Calculated properties

Task: estimate the r²SCAN+rVV10 result for one HF molecule in glassy SiO_x at x = 1.5 (Si44O66 structural model) (at one cell's bottleneck, in a ring of 7 Si and 7 O atoms, centred 2.33 Å from the nearest atom of the undisturbed glass, closest contact H to O 1.53 Å) (remark: the glass is a bond-switching model).
Answer: diffusion jump length λ 3.6 angstrom, net displacement of the most displaced host atom in the barrier-crossing event 0.4 angstrom, energy barrier for that single jump from its higher-energy side at coarser settings 0.14 eV and activation energy for that single hop out of the deeper well (coarser computational settings) 0.45 eV